DFT results

formula, symmetry, system, theory, remark, "migration barrier for O by vacancies along the easiest path, by HSE06 [eV]"
orthorhombic lead(II) oxide (PbO), "Ibam, No. 72", "ion: O, by: vacancy, directions: 1", "a search for hops corrected in HSE06 (with a learned potential, which alone relaxed some or all structures)", here with no correction for the supercell's size, 0.16
Lu2O3, Ia-3, -, "a search for hops corrected in HSE06 (with a learned potential, which alone relaxed some or all structures)", here with no correction for the supercell's size, 1.05
cubic Mg7Co2O9, "Fm-3m, No. 225", "ion: O, by: vacancy, directions: 1", "a search for hops corrected in HSE06 (with a learned potential, which alone relaxed some or all structures)", here with no correction for the supercell's size, 2.91
tetragonal CaLa2Co2ThO8, "P4/mmm, No. 123", "ion: O, by: vacancy, directions: 1", "HSE06 (on a learned potential's structures, which DFT didn't relax again where its forces were small, with any size correction from that potential's own relaxations, and in HSE06's lattice)", -, 0.30
orthorhombic NaLaTa2O7, "Cmc21, No. 36", -, "a search for hops corrected in HSE06 (with a learned potential, which alone relaxed some or all structures)", here with no correction for the supercell's size, 0.46
ZnPtO3, R-3, "ion: O, by: vacancy, directions: 1", "a search for hops corrected in HSE06 (with a learned potential, which alone relaxed some or all structures)", here with no correction for the supercell's size, 1.58
AlWO4, C2/m, "ion: O, by: vacancy, directions: 1", "HSE06 (on a learned potential's structures, which DFT didn't relax again where its forces were small, with any size correction from that potential's own relaxations, and in HSE06's lattice)", here with no correction for the supercell's size, 1.29
hexagonal Zn2Mo3O8, "P63mc, No. 186", -, "a search for hops corrected in HSE06 (with a learned potential, which alone relaxed some or all structures)", here with no correction for the supercell's size, 1.73
Bi2HgO4, P21/c, "ion: O, by: vacancy, directions: 1", "a search for hops corrected in HSE06 (with a learned potential, which alone relaxed some or all structures)", -, 0.02
Li3La3W2O12, Ia-3d, "ion: O, by: vacancy, directions: 1", "HSE06 (on a learned potential's structures, which DFT didn't relax again where its forces were small, with any size correction from that potential's own relaxations, and in HSE06's lattice)", here with no correction for the supercell's size, 1.16
monoclinic NaAcMnWO6, "Pc, No. 7", "ion: O, by: vacancy, directions: 1", "a search for hops corrected in HSE06 (with a learned potential, which alone relaxed some or all structures)", here with no correction for the supercell's size, 1.18
MoTeO6, P21, "ion: O, by: vacancy, directions: 1", "a search for hops corrected in HSE06 (with a learned potential, which alone relaxed some or all structures)", here with no correction for the supercell's size, 0.54
orthorhombic Ba2WO5, "Pnma, No. 62", "ion: O, by: vacancy, directions: 1", "a search for hops corrected in HSE06 (with a learned potential, which alone relaxed some or all structures)", here with no correction for the supercell's size, 0.28
orthorhombic Sr3CoNbO7, "Aea2, No. 41", -, "HSE06 (on a learned potential's structures, which DFT didn't relax again where its forces were small, with any size correction from that potential's own relaxations, and in HSE06's lattice)", here with no correction for the supercell's size, 0.65
MgNi2O3, Fm-3m, "ion: O, by: vacancy, directions: 1", "HSE06 (on a learned potential's structures, which DFT didn't relax again where its forces were small, with any size correction from that potential's own relaxations, and in HSE06's lattice)", here with no correction for the supercell's size, 2.67
orthorhombic FeTi2TaO8, "Pmma, No. 51", "ion: O, by: vacancy, directions: 1", "a search for hops corrected in HSE06 (with a learned potential, which alone relaxed some or all structures)", here with no correction for the supercell's size, 0.19
MgNiO2, P4/m, "ion: O, by: vacancy, directions: 1", "HSE06 (on a learned potential's structures, which DFT didn't relax again where its forces were small, with any size correction from that potential's own relaxations, and in HSE06's lattice)", here with no correction for the supercell's size, 2.75
spinel zinc gallate, -, -, "a search for hops corrected in HSE06 (with a learned potential, which alone relaxed some or all structures)", here with no correction for the supercell's size, 1.26
ilmenite-type ZnTiO3, R-3, "ion: O, by: vacancy, directions: 1", "a search for hops corrected in HSE06 (with a learned potential, which alone relaxed some or all structures)", here with no correction for the supercell's size, 0.75
Mn2SnO6, Pbcn, -, "a search for hops corrected in HSE06 (with a learned potential, which alone relaxed some or all structures)", here with no correction for the supercell's size, 1.46
cubic La2Pt2O7, "Fd-3m, No. 227", "ion: O, by: vacancy, directions: 1", "a search for hops corrected in HSE06 (with a learned potential, which alone relaxed some or all structures)", here with no correction for the supercell's size, 1.24
rhombohedral La2FeAlO6, "R32, No. 155", "ion: O, by: vacancy, directions: 1", "a search for hops corrected in HSE06 (with a learned potential, which alone relaxed some or all structures)", here with no correction for the supercell's size, 0.38
rock-salt cobalt(II) oxide, -, "ion: O, by: vacancy, directions: 1", "a search for hops corrected in HSE06 (with a learned potential, which alone relaxed some or all structures)", here with no correction for the supercell's size, 1.73